At the r²SCAN+D4 level, Ga2ZnBr4 (#70) shows a formation energy per atom of -0.69 eV per atom. At the r²SCAN+rVV10 level, the (110) surface of CrTiO5 (Cc) (no spin) shows a surface energy σ of 0.53 J m-2. At the DFT (r2SCAN) level, CsLi2O3H3 (#11) shows a depth of the in-gap state of the self-trapped hole of 2.67 eV and a STH binding energy of 1.13 eV. According to DFT (r2SCAN), Pt3ScB (#35) has a formation energy per atom of -0.91 eV per atom. According to r²SCAN+rVV10, defect chalcopyrite Ga2CdS4 (#82) has a net spin moment of 0.00 μB/atom. According to DFT (r2SCAN), CdCsPO4 (#173) has a density ρ of 4.43 g/cm3, a formation energy ΔEcp relative to the most competing phases of 21 meV per atom and an E_coh of 4.54 eV per atom. At the DFT (r2SCAN) level, the (103) Ni2ZrSi2 surface (#139) shows a r2SCAN molecular adsorption energy of H2 of -0.43 eV. At the DFT (r2SCAN) level, the (112) Al4Ba surface (#139) shows a work function φ of 3.55 eV.